DFT results

Q: What does DFT-r2SCAN give for Ac2 C1 N2 S2 in C2/m (at 300 K)?
A: The lattice contribution to the thermal conductivity along a within one grain of size 100 nm is 4.3 W/(m·K), the lattice thermal conductivity along the b axis within a single 100 nm grain is 3.9 W/(m·K) and the intragrain lattice thermal conductivity along c for a grain size of 100 nm is 3.8 W/(m·K).

Task: estimate the r²SCAN+rVV10 result for palladium dioxide (PdO₂) in P6₃mc.
Answer: average on-site force constant of Pd 596 N/m and average on-site force constant of O 251 N/m

Task: estimate the r²SCAN+U result for Mg3 Mn1 O4 in Pmmm (at 600 K).
Answer: lattice contribution to the thermal conductivity along a within one grain of size 100 nm 7.4 W/(m·K), lattice thermal conductivity along the b axis within a single 100 nm grain 5.2 W/(m·K) and intragrain lattice thermal conductivity along c for a grain size of 100 nm 5.2 W/(m·K)

Task: estimate the r²SCAN + spin-orbit coupling result for conduction electrons in rubidium metaphosphate (RbPO₃) in P2₁/c.
Answer: S (600 K, doping 1e+18 cm⁻³) -491 uV/K, S (600 K, doping 1e+19 cm⁻³) -295 uV/K and S (600 K, doping 1e+20 cm⁻³) -123 uV/K